Calculated properties

A rhodium dopant on a beryllium site in wurtzite beryllium monoxide (1 in 18) was studied in r²SCAN, where its M_tot per cell equals 3 μB.
Na substituting for Cd in CdAl2SnO6 (R3) (1 in 7) was studied in GGA-PBEsol (remark: doubtful), where its M_tot per cell equals 0.343 μB and its highest spin moment of any atom equals 0.014 μB.
A neutral vacant chlorine site in rock-salt muriate of potash (32-atom cell) was studied in LDA, where its M_tot per cell equals 1 μB and its highest spin moment of any atom equals 0.184 μB.
Within r²SCAN, a carbon dopant on a nitrogen site (6-fold site) in TaLaN₂O (Pmc2₁) (1 in 16) is found to have a M_tot per cell of 1 μB and a highest spin moment of any atom of 0.362 μB.
Within GGA-PBEsol, neutral interstitial boron in AlGaBAs₃ (Cm) (36-atom cell) (remark: doubtful) is found to have a M_tot per cell of 0.305 μB and a highest spin moment of any atom of 0.027 μB.
Within WC, a neutral vacant oxygen site (site 7 of 8) in Fe₂MgP₂O₈ (P1) (26-atom cell) is found to have a M_tot per cell of 16 μB and a highest spin moment of any atom of 3.550 μB.
A lead dopant on a gallium site in Al₂GaYN₄ (Pm) (1 in 4) was studied in r²SCAN+rVV10, where its M_tot per cell equals 1 μB and its highest spin moment of any atom equals 0.211 μB.
Within r²SCAN, neutral titanium on the nickel site (13-fold site) in Al₃Ni₂Co₄Ti₃ (P4mm) (48-atom cell) (remark: doubtful) is found to have a M_tot per cell of 10.3 μB and a highest spin moment of any atom of 1.443 μB.
A hydrogen dopant on an oxygen site (2-fold site) in Sr₃V₂O₈ (strontium orthovanadate) (R-3m) (1 in 16) was studied in HSE, where its M_tot per cell equals 1 μB and its highest spin moment of any atom equals 0.902 μB.
Within LDA, a neutral vacant gallium site (site 3 of 6) in Ga₆P₃As₂Sb (Pmm2) (24-atom cell) (remark: doubtful) is found to have a M_tot per cell of 0.001 μB and a highest spin moment of any atom of 0.000 μB.
Within GAM, a neutral vacant antimony site in Ga₃In₅P₆Sb₂ (Fmm2) (32-atom cell) (remark: doubtful: the moment doesn't fit the electron count, so bands are partly filled on this k-mesh) is found to have a M_tot per cell of 0.734 μB and a highest spin moment of any atom of 0.109 μB.
A neutral Cl interstitial in CsRbK2Cl4 (P2/m) (32-atom cell) was studied in GGA-PBEsol, where its M_tot per cell equals 1 μB and its highest spin moment of any atom equals 0.444 μB.
Within revTPSS, a bismuth dopant on a titanium site in TiCrAgS₄ (I2₁2₁2₁) (1 in 4) (remark: doubtful: the moment doesn't fit the electron count, so bands are partly filled on this k-mesh) is found to have a M_tot per cell of 11.11 μB and a highest spin moment of any atom of 2.826 μB.
A manganese dopant on an iron site in FeRuSrO₆ (P312) (1 in 6) was studied in GGA-PBEsol (remark: doubtful: a reported test of magnetic order or of stability may not show what is said of it), where its M_tot per cell equals 7 μB.
Within rVV10, Cr substituting for Se (site 1 of 2) in γ-GaSe (R3m) (1 in 14) is found to have a M_tot per cell of 4 μB and a highest spin moment of any atom of 3.696 μB.
Within r²SCAN+rVV10, a palladium dopant on a silver site in Ag₂O₃ (silver sesquioxide) (Fdd2) (1 in 12) is found to have a M_tot per cell of 1 μB and a highest spin moment of any atom of 0.554 μB.